Simulation summary

Crystal; Space group; Case; Functional; Result
BaPdZn3; Pm-3m, #221; -; SG4; "polycrystalline Poisson's ratio ν (Hill average) 0.326; polycrystalline longitudinal sound velocity 3.838 km/s; isotropic aggregate VS 1.949 km/s; Debye temperature from elastic constants 229.1 K"
FeTeCl7; P1; at 8 GPa; HSE06+D3(BJ); largest on-site spin moment 3.935 Bohr magnetons